First-principles data

reaction AlCpCl2* → AlCpCl* + Cl* on Al-terminated NiAl(100) by RPBE//rev-vdW-DF2 -> saddle-point energy with respect to the gaseous reactant -1.37 eV
reaction Mo(CH2CHCH2)Cp(CO)2* → MoCp(CO)2* + CH2CHCH2* on Mo(321) precovered with 10.8 H per nm², lateral cell area: 1.67 nm² by r2SCAN+rVV10//rev-vdW-DF2 (remark: the same calculation in rev-vdW-DF2 missed its lab check on clean surfaces' barriers) -> saddle-point energy with respect to the gaseous reactant -2.82 eV
reaction Rh(acac)3* → Rh(acac)2* + acac* on Rh(211) precovered with 0.6 CH3 per nm², 1.78 nm² cell, acac: acetylacetonate by RPBE//rev-vdW-DF2 (remark: any barrier to entering the layer is left out; DFT didn't follow the whole path) -> saddle-point energy with respect to the gaseous reactant 1.61 eV
reaction Ir(C2H4)2(Cp)* → Ir(C2H4)2* + (Cp)* on Ir(211) precovered with 7.7 O per nm², lateral cell area: 1.82 nm² by r2SCAN+rVV10//rev-vdW-DF2 (remark: the same calculation in rev-vdW-DF2 missed its lab check on clean surfaces' barriers; the barrier may be too high, as the path starts above the reactants' lowest state; a lower path may have been missed; any barrier to entering the layer is left out; DFT didn't follow the whole path) -> saddle-point energy with respect to the gaseous reactant -1.06 eV
Si3H8* → SiH3SiHSiH3* + H* on tetragonal WSi2(112), Si-terminated, 9.6 CO nm⁻² precoverage, lateral cell area: 1.24 nm² by rev-vdW-DF2 (remark: this method missed its lab check on clean surfaces' barriers; the layer has a lower arrangement that the search missed; the surface itself rearranges; counts from the reactant's rearranged layer; the top may be too high, as its layer is in a higher form than the reactant's; the search may have missed a lower arrangement of the layer; may include a further rebuilding of the surface; the layer is metastable; the top lies below the separated reactants or products) -> saddle-point energy with respect to the gaseous reactant 0.95 eV, change in transition-state energy from the clean surface, with both energies relative to the gas 1.19 eV
reaction RuCp2* → Ru(Cp)* + (Cp)* on Al-terminated RuAl(100) precovered with 2.5 (Cp) per nm², lateral cell area: 1.61 nm² by RPBE//rev-vdW-DF2 (remark: only an estimate, as no saddle converged) -> saddle-point energy with respect to the gaseous reactant 4.08 eV
CH3CH2OH(ads) → CH2CH2OH(ads) + H(ads) on Ru(0001) at a F precoverage of 11.8 nm⁻², lateral cell area: 1.02 nm² by rev-vdW-DF2 (remark: this method missed its lab check on clean surfaces' barriers; the barrier may be too high, as the path starts above the reactants' lowest state; any barrier to entering the layer is left out) -> saddle-point energy with respect to the gaseous reactant 0.10 eV
the reaction Co(CO)3(NO)* → Co(CO)2(NO)* + CO* on Si-terminated CoSi2(111) precovered with 3.6 CO per nm², 1.12 nm² cell by optB88-vdW//rev-vdW-DF2 (remark: the same calculation in rev-vdW-DF2 missed its lab check on clean surfaces' barriers; any barrier to entering the layer is left out) -> saddle-point energy with respect to the gaseous reactant -0.18 eV
reaction Cu(hfac)(cod)* → Cu(cyclo[CCH2CH2CHCHCH2CH2CH])(hfac)* + H* on Al-terminated θ-CuAl2(001), cod: 1,5-cyclooctadiene, hfac: hexafluoroacetylacetonate by optB88-vdW//rev-vdW-DF2 (remark: the same calculation in rev-vdW-DF2 missed its lab check; a lower path, on which other bonds change too, may exist; it probably has a faster way to split) -> saddle-point energy with respect to the gaseous reactant -1.94 eV
Cl loss from SiHCl3* to give SiHCl2* and Cl* on the Si-terminated (10-12) facet of NbSi2 already carrying 11.7 F adatoms per nm², lateral cell area: 1.53 nm² by rev-vdW-DF2 (remark: this method missed its lab check on clean surfaces' barriers; the layer has a lower arrangement that the search missed; the barrier may be too high, as the path starts above the reactants' lowest state; the surface itself rearranges; counts from the reactant's rearranged layer; the top may be too high, as its layer is in a higher form than the reactant's; may include a further rebuilding of the surface) -> saddle-point energy with respect to the gaseous reactant 1.21 eV
reaction TiCpCl3* → TiCpCl2* + Cl* on Al-terminated Al3Ti(110) precovered with 2.9 CH3CH(CH2)CH3 per nm², lateral cell area: 1.4 nm² by r2SCAN+rVV10//rev-vdW-DF2 (remark: the same calculation in rev-vdW-DF2 missed its lab check on clean surfaces' barriers; the layer rearranges into a higher form than its reference, and a lower one may exist; the search may have missed a lower arrangement of the layer; any barrier to entering the layer is left out) -> saddle-point energy with respect to the gaseous reactant -0.75 eV
Cl abstraction from adsorbed SiCl3OC(CH3)(CHC(CH3)(O)) to give adsorbed SiCl2OC(CH3)(CHC(CH3)(O)) and adsorbed Cl on the Ni/Si-terminated NiSi(010) surface (axes b < a < c) by optB88-vdW//rev-vdW-DF2 (remark: the same calculation in rev-vdW-DF2 missed its lab check) -> saddle-point energy with respect to the gaseous reactant -1.80 eV